Calculated properties

ThCr2Si2-type NpFe₂Ge₂
functional: rev-vdW-DF2
remark: doubtful: the run may have ended in a false, metastable or unconverged electronic or spin state
electronic density of states near the Fermi level (within about 0.2 eV): 2.761 states/eV per atom
maximum local spin moment: 0.000 μ_B